Computed values

Formula	Symmetry	Functional	Result
alpha-germanium selenide	-	r2SCAN + spin-orbit coupling	VB spin splitting 0.00 meV; VB spin-splitting coefficient α 0.00 eV Å; spin splitting of the conduction band 0.00 meV; conduction-band spin-splitting constant α 0.00 eV Å
rhombohedral Se2 Te1	No. 166	r2SCAN + spin-orbit coupling	VB spin splitting 0.00 meV; VB spin-splitting coefficient α 0.00 eV Å; spin splitting of the conduction band 0.00 meV; conduction-band spin-splitting constant α 0.00 eV Å
cubic H6 Ir1 Mg1 Na1	No. 215	r2SCAN + spin-orbit coupling	VB spin splitting 18 meV; Δ_SO (conduction band) 0.002 eV; spin splitting of the conduction band 0.00 meV
RbK2InI4	P2/m	r2SCAN + spin-orbit coupling	VB spin splitting 0.00 meV; VB spin-splitting coefficient α 0.00 eV Å; spin splitting of the conduction band 0.00 meV; conduction-band spin-splitting constant α 0.00 eV Å
triclinic C13H15N3O2S	No. 2	r2SCAN + spin-orbit coupling	VB spin splitting 0.00 meV; VB spin-splitting coefficient α 0.00 eV Å; spin splitting of the conduction band 0.00 meV; conduction-band spin-splitting constant α 0.00 eV Å
tetragonal Cs1 Po4 Rb2 Ta1	No. 121	r2SCAN + spin-orbit coupling	VB spin splitting 12 meV; VB spin-splitting coefficient α 0.27 eV Å; spin splitting of the conduction band 7 meV; conduction-band spin-splitting constant α 0.16 eV Å
MgSO3	P21/c	r2SCAN + spin-orbit coupling	VB spin splitting 0.00 meV; VB spin-splitting coefficient α 0.00 eV Å; spin splitting of the conduction band 0.00 meV; conduction-band spin-splitting constant α 0.00 eV Å
monoclinic Ag2 Ge1 O6 Sc2	No. 12	r2SCAN + spin-orbit coupling	VB spin splitting 0.00 meV; VB spin-splitting coefficient α 0.00 eV Å; spin splitting of the conduction band 0.00 meV; conduction-band spin-splitting constant α 0.00 eV Å
Na8As2Te	Immm	r2SCAN + spin-orbit coupling	VB spin splitting 0.00 meV; VB spin-splitting coefficient α 0.00 eV Å; spin splitting of the conduction band 0.00 meV; conduction-band spin-splitting constant α 0.00 eV Å
YBiCu2O2S2	P4mm	r2SCAN + spin-orbit coupling	VB spin splitting 7 meV; spin splitting of the conduction band 9 meV; conduction-band spin-splitting constant α 0.35 eV Å
monoclinic Bi1 Ir2 Sb1 Ti2	No. 6	r2SCAN + spin-orbit coupling	VB spin splitting 0.00 meV; spin splitting of the conduction band 0.00 meV
Ba2CeCu2Se5	C2/m	r2SCAN + spin-orbit coupling	VB spin splitting 0.00 meV; VB spin-splitting coefficient α 0.00 eV Å; spin splitting of the conduction band 0.00 meV; conduction-band spin-splitting constant α 0.00 eV Å
KZnInCl4	P21/m	r2SCAN + spin-orbit coupling	VB spin splitting 0.00 meV; VB spin-splitting coefficient α 0.00 eV Å; spin splitting of the conduction band 0.00 meV; conduction-band spin-splitting constant α 0.00 eV Å
tetragonal As1 Be1 Cu1 O4	No. 82	r2SCAN + spin-orbit coupling	VB spin splitting 37 meV; spin splitting of the conduction band 0.00 meV; conduction-band spin-splitting constant α 0.05 eV Å
Cs4I3Cl	Cmmm	r2SCAN + spin-orbit coupling	VB spin splitting 0.00 meV; VB spin-splitting coefficient α 0.00 eV Å; spin splitting of the conduction band 0.00 meV; conduction-band spin-splitting constant α 0.00 eV Å
tetragonal F8 Tl5 Y1	No. 82	r2SCAN + spin-orbit coupling	VB spin splitting 0.00 meV; spin splitting of the conduction band 27 meV